At the ωB97X-D3(BJ) level, the product complex (PC) for the abstraction NbBr₅(g) + SiH₃(g) → NbBr₄(g) + SiH₃Br(g) (doublet state) shows a Nb-Br distance (bond that the reaction breaks) of 2.87 Å, a Nb-Br Mayer bond order (bond that the reaction breaks) of 0.35, a Si-Br distance (bond that the reaction forms) of 2.26 Å and a Si-Br Mayer bond order (bond that the reaction forms) of 0.98.